Calculated properties

[PBEsol, from the optical spectrum] Th3C2Te (P-3m1), wavelength: 633, thickness: 10: conduction-electron plasma energy = 3.24 eV
[r2SCAN, from the optical spectrum] W2BeB (Amm2), wavelength: 633, thickness: 10: conduction-electron plasma energy = 6.06 eV